Computed values

Crystal	Space group	Method	Remark	E_form [eV per atom]
orthorhombic In4ZnBa	Cmcm	LDA	doubtful: it includes the strain energy of another functional's geometry	-0.30
hexagonal In3Pt2PdTi3	P-6	MACE-MPA-0 (machine-learned potential)	-	-0.51
monoclinic Li3Ag2Au4	C2/m	PET-OMAD-S (machine-learned potential)	-	-0.33
NbRh2Al	P4/mmm	r2SCAN+rVV10	doubtful: it includes the strain energy of another functional's geometry	-0.82
monoclinic GaIn3Te2Se2	Pm	r2SCAN+D3(BJ)	-	-0.53
trigonal TiSn2Te6	P-31m	r2SCAN+rVV10	doubtful: it includes the strain energy of another functional's geometry	-0.31
tetragonal InAgAu	I4mm	r²SCAN	-	-0.13
tetragonal YbCs2Br4	I4/mmm	r²SCAN	-	-2.36
orthorhombic PdTa2	Fmmm	optB88-vdW	doubtful: it includes the strain energy of another functional's geometry	-0.24
orthorhombic Mn2Y3Ge7	Cmmm	HSE06	-	-0.21
monoclinic HgBa2O2Br2	C2/m	WC	doubtful: it includes the strain energy of another functional's geometry	-2.05
MgHgSi2As4	Ama2	LDA	doubtful: it includes the strain energy of another functional's geometry	-0.07